DFT results

crystal; system; theory; remark; transition level above valence band of Si0.75Ge0.25 (0/-1) [eV]
SiO₂ on biaxially strained Si₀.₇₅Ge₀.₂₅(001) (in-plane lattice constant of Si); Si dangling bond (backed by two Si and one Ge, a centre of the Pb family) with added S near the interface, depth in Si₀.₇₅Ge₀.₂₅ = 0.9 Å, relative to interface 1; TASK; "one site in one model; one charge is only metastable; a lower structure may be missing; the same calculation in HSE06 missed its lab check"; -0.11